Computed values

With DFT (r2SCAN), we obtain for Cd substituting for Zr in rock-salt ZrC in Fm-3m (1 in 16) a substitutional energy of 6.75 eV. With DFT-PBEsol, we obtain for a Ru_Co center in Ti3Co3Ge2Si in P-62m (11.1% Ru doping) a density of states within about 0.4 eV of the Fermi energy of 0.768 states/eV per atom, a spin polarisation near the Fermi level of 1.67 % and a largest local magnetic moment (spin contribution) of 0.313 μ_B. With PET-OMAD-S (machine-learned potential), we obtain for Y2GaSi2 in Immm a V/N of 19.8 Å³ per atom. Calculations on a Lu_Ba center in Ba2IrO4 in I4/mmm (site fraction 1/10) with hybrid DFT (HSE06) yield a density of states within about 0.4 eV of the Fermi energy of 0.305 states/eV per atom. Calculations on the (001) facet of Ti2Rh in Cmcm (6.5 Å thick layer) with DFT (r2SCAN) yield a density of states within about 0.2 eV of the Fermi energy of 1.287 states/eV per atom. With DFT-PBEsol, we obtain for the (001) facet of AuBiTe in P2_13 (10.3 Å thick layer) an E_vac − EF of 4.33 eV. With DFT (r2SCAN), we obtain for an Ag_Ti center in Hf2NbTi2C5 in R-3m (site fraction 1/8) a density of states within about 0.4 eV of the Fermi energy of 0.282 states/eV per atom. With SevenNet-0 (machine-learned potential), we obtain for the (001) facet of epsilon1-Cu3Ge in Pmmn (4.5 Å thick layer) a specific surface energy of 0.78 J m-2.